HSE06 on r2SCAN geometries gives a Zn atom (bonded to 4 O; 2.28 Å from the defect) at interstitial H (charge -1; as a hydroxyl; nearest metals Zn at 2.3 Å, Zn at 2.5 Å, Zn at 2.6 Å, Zn at 2.6 Å and Ga at 2.8 Å) in a-Ga-Zn-O (cation ratio Ga:Zn = 1:1) (remark: such values missed their lab check; a learned potential made the glass; metals trap two of the electrons) an electric quadrupole interaction constant C_Q(⁶⁷Zn) of -18.6 MHz.
r2SCAN molecular dynamics predicts that the recoil ejection of ZrBr3 from the surface of monoclinic ZrO$_2$($\bar{1}$11), initially bare, with O replaced by 2 Br at 6.8 per nm² (kick along the outward normal to the group ZrBr3 as a whole, which has 3 Zr-Br bonds to the surface and whose Zr lies 2.12 Å below the highest atom, 1.33 nm² cell at 0 K, one trajectory after a recoil of 2.348 eV) (remark: may be off, as the trajectory didn't conserve energy well) has a potential energy change ΔV at 44.04 fs along the trajectory of 0.27 eV, a potential energy change ΔV at 95.04 fs along the trajectory of 0.57 eV, a potential energy change ΔV at 149.04 fs along the trajectory of 0.71 eV, a potential energy change ΔV at 218.04 fs along the trajectory of 1.02 eV, a potential energy change ΔV at 305.03 fs along the trajectory of 1.32 eV and a potential energy change ΔV at 416.03 fs along the trajectory of 1.15 eV.
optB88-vdW//rev-vdW-DF2 gives CH$_3$OH on PF$_3$/Ru(0001) at a precoverage of 2.9 PF$_3$/nm² (1.02 nm² cell) (remark: the same calculation in rev-vdW-DF2 missed its lab check on clean surfaces) a binding energy to the surface (negative if bound) of -1.00 eV and an adsorption energy penalty vs. the clean surface (positive = weaker binding) of -0.21 eV.
LAK on r2SCAN geometries predicts that an O atom (bonded to 1 In and 3 Zn at 1.91 to 2.16 Å) in a-InGaZnO (In:Ga:Zn = 1:1:4) (defect-free, quenched sample 5) (remark: such values missed their lab check; a learned potential made the glass) has an electric quadrupole coupling constant C_Q of the O-17 nucleus of -2.88 MHz.